crystal & space group & functional & remark & formation energy [eV per atom] \\
\hline
MgSnSbBi & R3m & DFT-PBEsol & - & 0.03 \\
Zr$_4$VWN$_6$ & C2/m & DFT (r2SCAN) & not the ground state & -1.50 \\
TaTi$_2$W$_3$C$_3$ & P3m1 & hybrid DFT (HSE06) & doubtful: it includes the strain energy of another functional's geometry & -0.48 \\
BeCdGe2Bi4 & I-4 & DFT (r2SCAN) & - & 0.20 \\
YAuS$_2$ & P2/m & PET-OMAD-S (machine-learned potential) & - & -1.25 \\
Sc3SiTe2 & Immm & DFT (r2SCAN) & - & -1.20 \\
Ba$_2$TlInSb$_2$ & Cm & DFT (r2SCAN) & - & -0.85 \\
ZrMo$_3$Ge$_2$ & I4mm & hybrid DFT (HSE06) & doubtful: it includes the strain energy of another functional's geometry & -0.23 \\
Ta$_2$Nb$_2$CN$_3$ & Pmm2 & PET-OMat-S (machine-learned potential) & - & -0.97 \\
InAlGa2P2Bi2 & Amm2, orthorhombic & hybrid DFT (HSE06) & - & -0.16 \\
Ca$_6$HfS$_8$ & Fm-3m & optB88-vdW & - & -2.35 \\
Cs2ThBrCl4I & I4mm & optB88-vdW & doubtful: it includes the strain energy of another functional's geometry & -2.29 \\
Si$_4$Ge$_3$Sn & R3m & DFT-PBEsol & - & 0.07 \\
YOs2P2 & I4/mmm & hybrid DFT (HSE06) & - & -0.93 \\
LiNaNb2S6 & Pmm2 & DFT-PBEsol & - & -0.87 \\
Sc$_2$Zr$_2$CoNiZn$_2$ & I4mm & optB86b-vdW & doubtful: it includes the strain energy of another functional's geometry & -0.37 \\
AlZr$_2$Au$_3$ & P4/mmm & PET-OMAD-S (machine-learned potential) & - & -0.53 \\
RbNaMgCl$_4$ & I4mm & rSCAN & - & -2.10 \\
LaYIrPd & F-43m & SCAN & - & -0.85 \\
Mo$_2$Al & Fmmm & PET-MAD-S 1.6 (machine-learned potential) & - & -0.10 \\
Nb$_2$Ru$_3$Al & Cmmm & r²SCAN+SOC & - & -0.52 \\
Ba$_2$LiAuAs$_2$ & P-6m2 & hybrid DFT (HSE06) & - & -1.08 \\
Mn$_4$Fe$_2$Si$_5$Ge & Imm2 & DFT (r2SCAN) & - & -0.18 \\
Hf$_2$Nb$_2$CN$_2$ & Imm2 & DFT-PBEsol & - & -1.18 \\